We ran r2SCAN+SOC on the tetragonal YPt2GaGe (100) surface (No. 129) (6.2 Å film) (remark: doubtful: it includes the strain energy of another functional's geometry) and found that its surface energy γ is 1.34 J/m².
When the tetragonal BaAg2Sn2 (100) surface (No. 139) (4.8 Å film) is calculated with PET-MAD-S 1.6 (machine-learned potential), the surface energy γ is 0.72 J/m².
When the tetragonal Ti2W (110) surface (No. 139) (13.5 Å film) is calculated with DFT-r2SCAN, the surface energy γ is 2.25 J/m².
We ran DFT-PBEsol on the rhombohedral BaPt2CuGa4 (10-10) surface (No. 166) (4.9 Å film) and found that its surface energy γ is 0.94 J/m².
When the (010) surface of Zr5FePt2 (Pbam) (10.3 Å film) is calculated with DFT-PBEsol, the surface energy γ is 1.81 J/m².
We ran vdW-DF-cx on the (100) surface of SrAc2S2H4 (I4/mmm) (4.2 Å film) (remark: doubtful: it includes the strain energy of another functional's geometry) and found that its surface energy γ is 0.87 J/m².
We ran WC on the tetragonal ordered In0.2Al0.8P0.2Sb0.8 (100) surface (No. 82) (14.4 Å film) (remark: doubtful: it includes the strain energy of another functional's geometry) and found that its surface energy γ is 0.94 J/m².
When the (0001) surface of Zr3NO (R-3) (10.4 Å film) is calculated with DFT-PBEsol, the surface energy γ is 1.81 J/m².
When the rhombohedral KAcSeTe (11-20) surface (No. 160) (7.0 Å film) is calculated with DFT-PBEsol, the surface energy γ is 0.62 J/m².
When the tetragonal IrRh4In5 (101) surface (No. 123) (12.2 Å film) is calculated with DFT-r2SCAN, the surface energy γ is 1.86 J/m².
We ran DFT-PBEsol on the tetragonal TaVW4 (110) surface (No. 123) (8.9 Å film) and found that its surface energy γ is 3.34 J/m².
We ran DFT-HSE06 on the tetragonal Hf2NbAg (110) surface (No. 123) (7.1 Å film) (remark: doubtful: it includes the strain energy of another functional's geometry) and found that its surface energy γ is 1.95 J/m².